DFT results

stannite Cu2CdSnS4 (I-42m), Sn on Cu's site, in the growth that favours it most
functional: r²SCAN with HSE06 band edges
remark: further charges may be stable
defect formation energy with E_F halfway between the VBM and CBM: 1.52 eV

AuInS (P2_1/c), indium self-interstitial (In_{i}), under the most favorable growth conditions for the defect
functional: r²SCAN with HSE06 band edges
defect formation energy with E_F halfway between the VBM and CBM: 1.77 eV

CaGe(BO3)2 (R-3), interstitial H, in the growth that favours it most
functional: r²SCAN with HSE06 band edges
defect formation energy with E_F halfway between the VBM and CBM: 1.44 eV

RhSbAs (P2_1/c), substitutional sulfur on the arsenic site (SAs), under the most favorable growth conditions for the defect
functional: r²SCAN with HSE06 band edges
remark: further charges may be stable
defect formation energy with E_F halfway between the VBM and CBM: 0.33 eV

TmAcWO6 (P312), oxygen vacancy defect (VO), under the most favorable growth conditions for the defect
functional: r²SCAN with HSE06 band edges
remark: further charges may be stable
defect formation energy with E_F halfway between the VBM and CBM: -0.04 eV

MgGa2SnAs4 (I-42m), substitutional carbon on the arsenic site (CAs), under the most favorable growth conditions for the defect
functional: r²SCAN+rVV10 with HSE06 band edges
defect formation energy with E_F halfway between the VBM and CBM: 2.50 eV

InAl2As3 (Cc), Sn on In's site, in the growth that favours it most
functional: r²SCAN+rVV10 with HSE06 band edges
defect formation energy with E_F halfway between the VBM and CBM: 0.28 eV

Sr2Al2O5 (Ima2), substitutional magnesium on the aluminum site (MgAl), Wyckoff position 4a at (0, 0, 0.5), chemical potentials most favourable to the defect
functional: r²SCAN with HSE06 band edges
remark: further charges may be stable; Its formation energy is below zero at every Fermi level, so either the crystal takes up this defect in bulk, or a competing phase that would limit it isn't listed
defect formation energy with E_F halfway between the VBM and CBM: -1.26 eV